Calculated properties

orthorhombic YSc$_6$InN$_8$ (#65), neutral N vacancy ($\mathrm{V_{N}}$) (next to 2 In and 4 Sc), cell size N$_{atoms}$ = 32
functional: DFT-PBE
average outward movement of the atoms coordinating the defect site: 0.041 Å
maximum atomic displacement in the host lattice: 0.127 Å

triclinic GaAlO$_3$ (#1), neutral Ga vacancy ($\mathrm{V_{Ga}}$) (6-fold site), cell size N$_{atoms}$ = 30
functional: DFT-PBEsol
average outward movement of the atoms coordinating the defect site: 0.158 Å
maximum atomic displacement in the host lattice: 0.323 Å